First-principles data

Ba2Al (I4/mmm), zinc atom occupying an aluminum lattice site, 1 in every 9 substituted by DFT-HSE06 → density of states within about 0.4 eV of the Fermi energy 0.727 states/eV per atom
(001) Pd8GaGe2 surface (Immm), 17.4-Å-thick slab by MS1 (remark: doubtful: it includes the strain energy of another functional's geometry) → surface energy σ 1.46 J/m2
CrCo2Zn2 (I4/mmm), neutral Co-on-Cr antisite, 25-atom cell, from the pure elements by DFT-HSE06 (remark: doubtful: it includes the strain energy of another functional's geometry) → E_f -0.39 eV
Rb2MoO2S2 (C2/c), (001) surface, 12.7 Å film by r2SCAN+SOC → surface energy σ 0.16 J/m2
GdCu4In (F-43m), neutral gadolinium-site vacancy, cell size N_atoms = 24 by DFT-PBEsol → mean outward displacement of first-shell atoms from the defect site -0.080 Å, largest host-atom relaxation distance 0.330 Å
wolframite-type InVO4 (P2/c), W substituting for V, 1 in 4 by LAK (remark: doubtful: it includes the strain energy of another functional's geometry) → energy of substitution 0.28 eV
YAlSi, (110) film, about 7 Å thick (on the ordered crystal's own axes) by DFT-HSE06 → calculated bandgap energy 0.00 eV
(100) CaCu2O3 surface (Pmmn), 4.1-Å-thick slab by PBEsol+DMFT → largest lasting magnetic moment of any d shell in the paramagnetic regime 0.835 μB, largest instantaneous d-shell magnetic moment 0.938 μB